Simulation summary

aqueous conversion of [CoF4(OH)(H2O)]²⁻ (octahedral, singlet) to [CoF4(OH)]²⁻ (trigonal bipyramidal, quintet), balancing H2O in the liquid state / ωB97M-V/SMD//B3LYP-D4 with 12 explicit outer waters and a learned potential's vibrations (remark: not checked against measurements; unsure by about 10 kJ/mol) / standard free energy change ΔG° at 25 °C 1.0 kJ mol⁻¹